Computed values

| crystal | case | functional | Ti-O Wiberg bond order (bond to the leaving group) | intrinsic atomic orbital charge on the central Ti [e] | intrinsic atomic orbital charge on the leaving O [e] |
|---|---|---|---|---|---|
| the first intermediate in the aqueous cleavage of the Ti-O bond of Ti(OH)3-OTi(OH)3 (a cluster model of TiO2) by acetic acid | 3 further explicit waters, etchant at 1 mol/L, a path on which the metal first binds the new group; at this point: with the bond whole and a new group other than water on the metal | ωB97M-V/SMD//B3LYP-D4 | 1.01 | 1.47 | -0.70 |